Q: What does DFT (PBEsol) give for AlInZnSe3Te (space group P1) (remark: doubtful)?
A: The static dielectric constant ε0 is 11.2.

Task: estimate the DFT (PBEsol) result for Ga2SiTe (space group I-42d) (-2% [001] uniaxial strain) (remark: doubtful).
Answer: static dielectric constant ε0 16.8